Computed values

r2SCAN run on low-density amorphous InGaZnO4 (4.75 g/cm³), O atom (bonded to 2 In and 1 Ga; 3.20 Å from the defect) at an O vacancy (charge 0; the missing O was bonded to 1 In and 2 Ga; nearest metals In at 1.6 Å, Ga at 1.6 Å, Ga at 2.5 Å, Ga at 3.3 Å and Ga at 3.6 Å) (remark: not checked against measurements; a learned potential made the glass; includes a lasting rearrangement of the glass; with the core hole its sign may differ) finished: initial-state O 1s binding-energy shift (relative to its element's mean in the defect-free film) = -0.27 eV, initial-state O 1s binding-energy shift (relative to the same atom without the defect) = -0.48 eV